DFT results

According to RPBE//rev-vdW-DF2, cyclo[CH2CH2CH2CH2CH](ads) → cyclo[CH2CH2CH2CHCH](ads) + H(ads) on the Ni-terminated (100) surface of δ-Ni2Si, indexed with b < a < c (remark: not checked against measurements) has a reaction energy (each species adsorbed separately) of -0.32 eV.
According to DFT (LDA), wurtzite GaN alloyed with B at 4.17% of the cation sites ((0001)-oriented film at +1% biaxial strain, single Ga46B2N48 special quasirandom structure, monodomain) (remark: not checked against measurements) has a piezoelectric constant e33 of 0.89 C/m², a piezoelectric constant e31 of -0.35 C/m², a piezoelectric constant e15 of -0.25 C/m² and a piezoelectric constant e31,f of a clamped film of -0.57 C/m².
According to harmonic transition-state theory on optB88-vdW//rev-vdW-DF2, the elementary step CH3CH(CH3)CH(CH3)CH3* + * → CH3CH(CH3)C(CH3)CH3* + H* on Ru(0001) (remark: the same calculation in rev-vdW-DF2 missed its lab check on barriers) has a log10 of the forward rate constant in s⁻¹ (200 °C) of 3.3, a log10 of the forward rate constant in s⁻¹ (300 °C) of 4.8, a log10 of the forward rate constant in s⁻¹ (400 °C) of 5.9, a log10 of the backward rate constant in s⁻¹ (300 °C, per site at unit coverages) of 7.3 and a log10 of the reaction probability per collision from the gas (300 °C) of -4.0.
According to ωB97M-V//ωB97X-D3(BJ), gaseous MoF4 has a ground-state spin multiplicity of 3.
At the optB88-vdW//r2SCAN+rVV10 level, the reaction [C5H7O2]* + MoO2Cl2 → Cl* + [C5H7O2]MoO2Cl* at a full inhibitor layer of acetylacetone (enol) (bound by Hacac → C5H7O2* + ½ H2; 2.7 per nm²) on W (110), bare (surface cell area 1.48 nm²) (remark: not checked against measurements) shows a reaction energy (from the separated reactants to the adsorbed products) of -0.15 eV.
At the PBE0-D3(BJ)/SMD//B3LYP-D4 with 12 explicit outer waters level, the aqueous equilibrium [Ru(H2O)6]³⁺ + C6H5O7³⁻ ⇌ [Ru(C6H5O7)(H2O)3] + 3 H2O (ligand, in any protonation state: citrate) (remark: the same calculation in ωB97M-V/SMD missed its lab check; the method's mean absolute error on like measurements is 2.2 log units) shows a log10 of the binding constant at 25 °C of 22.5.
At the DFT (r2SCAN) level, a N dopant on an O site in cubic Y2O3 [Ia-3, #206] (charge -1, C1 symmetry, local vibrational mode: the only one) shows a share of the mode's kinetic energy (on the defect's N) of 0.69 and an angle of the motion from a ⟨111⟩ direction (for the defect's N) of 22 degrees.
At the HSE06-D3(BJ)//r2SCAN+rVV10 level, the reaction O-GaEt2* + H2O → O-GaEt(OH)* + C2H6 (co-reactant's ligand exchange; following O-H* + GaEt3 → O-GaEt2* + C2H6; the grafted Ga is bonded to one O and one OH of the surface) on hydroxylated beta-Ga2O3 (010) surface with 5.8 terminal and 5.8 bridging OH groups per square nanometre (1.37 nm² supercell) (remark: r2SCAN+rVV10 missed its lab check on barriers; a higher saddle may lie on the way; a lower path may exist; the barrier may be largely the molecule's release from another site) shows an activation barrier (from the adsorbed state) of 1.48 eV, a transition-state energy (relative to the separated reactants) of 0.70 eV and a reverse barrier (from the adsorbed products) of 1.93 eV.
According to r2SCAN molecular dynamics, the recoil ejection of GeH from the surface of Si0.5Ge0.5(100)-(2×1):H surface with one H bonded to each dimer atom (kick along the outward normal to the group GeH as a whole, which has 2 Ge-Ge and 1 Ge-Si bonds to the surface and whose Ge lies 1.45 Å below the highest atom, 1.22 nm² cell at 0 K, one trajectory after a recoil of 8.735 eV) has a rise of the GeH (at 10.65 fs) of 0.500 Å, a rise of the GeH (at 22.46 fs) of 1.01 Å, a rise of the GeH (at 36.44 fs) of 1.51 Å, a rise of the GeH (at 52.53 fs) of 2.00 Å, a rise of the GeH (at 72.01 fs) of 2.53 Å and a rise of the GeH (at 93.03 fs) of 3.02 Å.
At the vdW-DF2 level, Re(0001) with adsorbed SiH4 and no other surface species or termination layer (adsorbed without dissociation, 0.95/nm²) (remark: the same calculation in r2SCAN+rVV10 missed its lab check; partly dissociated, with a bond stretched by over 18%) shows an adsorption energy (negative if bound) of -1.28 eV.
At the transition-state theory on r2SCAN+rVV10 (no better than guessing on published processes) level, the initial uptake of (1-ethyl-1,4-cyclohexadiene)(ethylbenzene)ruthenium after the inhibitor ethanol (100 Pa; a layer with a one-molecule gap in each cell wherever it stays) on bare TiN(100) versus amorphous SiO2 with 4.1 OH per nm² (precursor at 10 Pa) (remark: this method missed its lab check on sticking probabilities; first steps on ideal surfaces, not a film's selectivity; one patch of a glass that a learned potential made; the limits are for a further step that takes 1 s or no time; the reference surface relaxed to a lower form; the slab has a lower form; this approach missed its lab check on selectivity; uptake on SiO2 is rough; uptake on TiN(100) may be too low) shows a lower limit of log10 of the uptake rate on TiN(100) over that on SiO2 (150 °C) of -45.9, a lower limit of log10 of the uptake rate on TiN(100) over that on SiO2 (250 °C) of -37.9, a lower limit of log10 of the uptake rate on TiN(100) over that on SiO2 (350 °C) of -31.9, a upper limit of log10 of the uptake rate on TiN(100) over that on SiO2 (150 °C) of -41.5, a upper limit of log10 of the uptake rate on TiN(100) over that on SiO2 (250 °C) of -30.7 and a upper limit of log10 of the uptake rate on TiN(100) over that on SiO2 (350 °C) of -24.3.
At the transition-state theory on r2SCAN+rVV10 level, H2O adsorbed on a full inhibitor layer of butylphosphonic acid (bound by BuPO3H2 + OH* → PC4H10O3* + H2O; 4.5 per nm²) on hydroxylated monoclinic ZrO2(-111), with 4.5 bridging OH per nm² (1.33 nm² cell, gas at 10 Pa) (remark: this method missed its lab check on layers' densities and losses; the reference surface relaxed to a lower form) shows a log10 of the equilibrium fractional coverage by the intact molecule, ignoring reactions (250 °C) of -7.1.